LaAuZn2Sn (space group I4mm)
functional: HISS
lowest zone-centre optic mode frequency (negative when imaginary): 44.80 cm^-1